Computed values

At the ωB97M-V/SMD//B3LYP-D4 with no outer waters level, [Sn(C3H2O4)2]²⁻(aq) (seesaw, singlet, ligand bound by 4 carboxyl O; ligand, in any protonation state: malonate) shows an IAO-derived charge on the tin atom of 1.07 e and a mean intrinsic atomic orbital charge per malonate ligand of -1.54 e.